Computed values

[DFT (PBEsol)] single Mn atom adsorbed at a close-packed step of Cu(100) (remark: the same calculation in r2SCAN+rVV10 missed its lab check on barriers): upper-terrace diffusion barrier (hopping) = 0.514 eV, diffusion barrier for hopping along the lower step edge = 0.328 eV, activation energy for hopping down over the step edge, starting at the upper edge = 0.846 eV, Ehrlich–Schwoebel barrier for hopping (step-descent saddle energy minus terrace saddle energy) = 0.446 eV, downhill exchange barrier at the step, from the upper edge = 0.530 eV, Ehrlich–Schwoebel barrier for exchange (step-descent saddle energy minus terrace saddle energy) = 0.131 eV